DFT results

| compound | case | method | remark | result |
|---|---|---|---|---|
| m-hafnium oxide | substitutional rhodium on the hafnium site, spin magnetic moments of 1 and 0 μB in charge states -2 and -3, respectively, metastable in charge state -2 | DD-r2SCAN | such values missed their lab check | photoluminescence linewidth at 0 K for recombination of a conduction-band electron with the defect in charge state -2 0.47 eV |
| CH$_3$CH$_2$CH$_3$* on Si-terminated TiSi$_2$(021) (C49 phase, cell with a < c < b) | - | detailed balance with unit sticking on r2SCAN+rVV10//rev-vdW-DF2 | the same calculation in rev-vdW-DF2 missed its lab check on binding energies | log10(k$_{des}$/s⁻¹) at 200 °C 12.4; log10(k$_{des}$/s⁻¹) at 300 °C 12.7; log10(k$_{des}$/s⁻¹) at 400 °C 12.9 |